Calculated properties

Formula	Space group	Case	Functional	Remark	Result
α-quartz silicon dioxide	P3221	complex of Si-site Sn and Si-site P (SnSi–PSi), total magnetic moment 1 μB for q = 0 and 0 μB for q = -1, metastable configuration at q = 0	HISS	such values missed their lab check	E_rel (q = 0, from the q = -1 geometry) 1.77 eV; E_rel (q = -1, from the q = 0 geometry) 1.94 eV
(V_O + S) near the interface of amorphous SiO2 with overlying orthorhombic Hf0.5Zr0.5O2(100)	-	in orthorhombic Hf0.5Zr0.5O2, 0.7 Å from interface 1	hybrid DFT (HSE06)	one site in one model	net magnetic moment (spin only) in charge state +2 0.00 μB; d_min of the S atom (bond to O, q = +2) 1.668 Å; IAO charge of the S atom, charge state +2 0.14 e
F/a-Al2O3 at 7.2 F atoms nm⁻²	-	surface Al atom (bonded to F and 4 O, and to C of the adsorbate; 1.8 Å below the adsorbate-free surface's top heavy atom) beside intact adsorbed CF2, surface coverage 0.90 nm⁻²	r2SCAN on r2SCAN+rVV10 geometries	one small patch, and a learned potential made the glass; the surface is metastable, as it has a lower form; at best metastable, as a reacted form is lower	net Bader charge of the aluminum atom in the ground state 2.51 e; QTAIM charge of Al in the presence of the core hole, including the hole's charge 2.94 e
an O vacancy near the interface of amorphous La2O3 on amorphous SiO2	-	3.1 Å into the amorphous La2O3 from interface 1	HISS	one site in one model; shallow levels aren't counted; a lower structure may be missing	lowest-formation-energy charge state with the Fermi level at the valence band edge of amorphous La2O3 2 e; charge state of lowest formation energy at the conduction band minimum of amorphous La2O3 -1 e
wurtzite AlN	P63mc	As on N's site, net spin 1 μB at charge +3 and 2 μB at charge +2	DD-r2SCAN	the spin is unsure; one vibration describes it poorly; such values missed their lab check	Huang–Rhys factor S for relaxation in charge state +3 from the geometry of charge state +2 23; ħΩ (charge +3, +3/+2 configuration coordinate) 42 meV; Huang–Rhys factor S for relaxation in charge state +2 from the geometry of charge state +3 57; ħΩ (charge +2, +3/+2 configuration coordinate) 47 meV; emission bandwidth at 0 K for electron capture by a center of charge +3 0.54 eV
protonolysis reaction Pt(CH3O)F5(g) + CH3OH(g) → Pt(CH3O)2F4(g) + HF(g)	-	-	PW6B95-D3(BJ) on a saddle from the learned potential OrbMol-v2	not checked against measurements; DFT didn't confirm this saddle; a species has a lower, rearranged form; strong spin-orbit coupling is left out	transition-state electronic energy relative to the separated reactants, triplet path, step 1 of 2 -0.5 kJ mol⁻¹
gaseous ScCp2Br	-	name: bromobis(cyclopentadienyl)scandium	ωB97X-D3(BJ)	-	ZPVE 4.666 eV
ScAl2	Fd-3m	free-standing [110] NW (diameter 1.19 nm), modeled as a periodic Al22Sc11 cell of 33 atoms	RPBE on rescaled r2SCAN geometries	-	highest atom-resolved magnetic moment 0.40 μB; minimum local magnetic moment (negative if antiparallel to the largest) 0.00 μB; summed site magnetic moments Σm_i per 33-atom cell 2.66 μB
hydroxylated wurtzite ZnO(0001) (5.6 bridging OH nm⁻²)	-	reaction O-SnI3* + H2O → O-SnI2(OH)* + HI (co-reactant's ligand exchange; following O-H* + SnI4 → O-SnI3* + HI; the grafted Sn is bonded to two O of the surface; one surface proton has also moved), slab model with a 1.08 nm² lateral cell	r2SCAN+rVV10	other bonds change too; the polar slab has an unscreened field	zero-point correction to ΔE_rxn, from the separated reactants to the separated products -0.10 eV
monoclinic HfO2	P21/c	F on O's site next to Nb on Hf's site, charge -1, spin 1/2, on the O site with 3 Hf at a mean 2.08 Å, about C1 symmetry, nucleus: Hf with 7 O at 2.05 to 2.26 Å, 5.69 Å from the atom with the most spin	r2SCAN on HSE06 geometries	hardly checked against measurements for such a metal; this charge is never the stable one; the isotropic part lacks core polarization	Hf-177 isotropic HFCC -4.73 MHz; ¹⁷⁷Hf dipolar HFC A_dip (A∥ = A_iso + 2A_dip) 0.18 MHz
amorphous mixed oxide of indium, gallium and zinc in the atomic proportions 10:1:1	-	O atom (bonded to 4 In; 3.32 Å from the defect) at interstitial H (charge +1; as a hydroxyl; nearest metals Zn at 2.5 Å, In at 2.8 Å, In at 2.9 Å, In at 3.0 Å and In at 3.0 Å)	HSE06 on r2SCAN geometries	such values missed their lab check; a learned potential made the glass; the structure isn't a minimum in HSE06; includes a lasting rearrangement of the glass	¹⁷O quadrupole coupling C_Q (eQV_zz/h) 1.55 MHz
perovskite phase of NaTaO3	-	(111) film biaxially strained by -2%, P21/c structure, pseudo-cubic cell with a ≤ b ≤ c, single domain, clamped at constant strain, 0 K	DFT-PBEsol	the same calculation in r2SCAN+rVV10 missed its lab check; the soft mode is very sensitive to the pseudopotentials	secant permittivity along the film normal between ±1 MV/cm 132; out-of-plane polarization change ΔP⊥ under an applied field of 1 MV/cm 11.61 μC/cm2; energy density ∫E dP on charging to 1 MV/cm along the surface normal 5.53 J/cm³